First-principles data

- In7P2As3Sb2 (space group Cm), Fe substituting for In (site 1 of 7), 1 in 21: r2SCAN meta-GGA (remark: doubtful: the moment doesn't fit the electron count, so bands are partly filled on this k-mesh) net spin moment of the cell 4.778 μB, largest spin moment on one atom 3.436 μB
- tetragonal LaTa2SiGeC (space group P4mm, no. 99): DFT (PBEsol) volume 17.5 Å³/atom
- tetragonal MoRh2Al (space group P4/mmm, no. 123), (110) surface plane, 7.9 Å thick: vdW-DF-cx density of states within about 0.2 eV of the Fermi level 0.853 states/eV per atom
- trigonal Sc5AlN6 (space group P-3m1, no. 164), scandium-site cadmium (site 3 of 3), 1 in every 20 substituted: r²SCAN+D3(BJ) substitution energy 6.90 eV
- monoclinic TaW3S4Se4 (space group Cm, no. 8), selenium-site arsenic (site 4 of 4), 1 in every 8 substituted: vdW-DF-C09 (remark: doubtful: it includes the strain energy of another functional's geometry) substitution energy 1.72 eV
- monoclinic SrTcO3 (space group C2/m, no. 12): BLYP (remark: doubtful: it includes the strain energy of another functional's geometry) formation energy -2.30 eV/atom
- monoclinic Ag2Pd3Sn (space group C2/m, no. 12), (010) surface plane, 4.2 Å thick: DFT (PBEsol) surface energy 1.36 J/m2
- monoclinic SnBiSbTe4 (space group P2/m, no. 10), freestanding sheet, 2L: rVV10 hole mass (harmonic mean over directions) 0.812 m_e
- ZnCdSn2As4 (space group I-4): rev-vdW-DF2 (remark: doubtful: the pseudopotential, basis or grid may have caused an error) highest zone-centre vibration of the computed cell 214.5 cm⁻¹
- orthorhombic CsRbAu2 (space group Amm2, no. 38): DFT (PBEsol) volume 36.4 Å³/atom
- monoclinic CaPdAs2 (space group P2_1/m, no. 11), arsenic-site germanium (4-fold site), 1 in every 16 substituted: BEEF-vdW density of states within about 0.4 eV of the Fermi level 0.358 states/eV per atom
- Mg2InBi (space group Pmmn), (100) surface, 13.3 Å film: DFT (PBEsol) (remark: doubtful: the cells may differ in a second way, such as a distortion that only some of them made, so their differences needn't come from the stated change) density of states within about 0.2 eV of the Fermi level 0.495 states/eV per atom
- CdZn2S2Se (space group R3m), neutral Se vacancy, 24-atom cell, from the pure elements: HSE06 hybrid DFT (remark: doubtful: it includes the strain energy of another functional's geometry) formation energy 1.82 eV
- rhombohedral NiO (space group R-3m, no. 166), nickel-site rhodium, 1 in every 14 substituted: DD-RSH-CAM computed gap between filled and empty levels 1.478 eV, net spin moment of the cell 1 μB, largest spin moment on one atom 1.761 μB
- Sc8C2O (space group C2/m), (110) surface, 16.8 Å film: HSE06 hybrid DFT computed band gap 0.00 eV
- wolframite-type FeVO4 (space group P2/c, no. 13), neutral oxygen self-interstitial, simulation box of 24 atoms: r2SCAN meta-GGA (remark: not the ground state) computed widest gap near the Fermi level 0.912 eV, computed gap between filled and empty levels 0.912 eV [measured: undoped FeVO4 (P-1): optical gap 2.1 eV]